Within r²SCAN, ZnMn₄FeN₆ (010) [C2/m] is found to have a work function of 3.7 eV.